{"compound": "O(2×1)/Mo(110) with threefold-hollow adsorption at θ_O = 0.5", "system": "surface Mo atom (bonded to O and 10 Mo, and to C of the adsorbate; 1.0 Å below the adsorbate-free surface's top heavy atom; one of 2 alike) beside reacted Mo(CO)6 (split into C5MoO5 (on Mo and O) and CO (on Mo)), adsorbed at an areal density of 0.89/nm²", "method": "RPBE ΔSCF on r2SCAN+rVV10 geometries", "remark": "its lab check passed, but had no case like this; other products may be lower", "Mo 3d5/2 core-electron binding energy (CEBE) from E_F on a scale anchored to one measured line [eV]": 228.02, "Mo 3d5/2 BE shift from the substrate signal [eV]": 0.12}